r2SCAN meta-GGA run on F₅HfIn (space group No. 44) finished: volume per atom = 21.3 Å^3/atom
DFT (PBEsol) run on Al₂Cu₂IrPtTi₂ (space group No. 115) finished: bulk modulus K = 187 GPa
r2SCAN meta-GGA run on CsKO₄Os (space group No. 82) finished: CBM effective mass = 3.61 mₑ
r2SCAN meta-GGA run on Cr₂V (space group No. 139) finished: lowest optical-branch frequency at the BZ center (negative for an imaginary mode) = 252.6 cm-1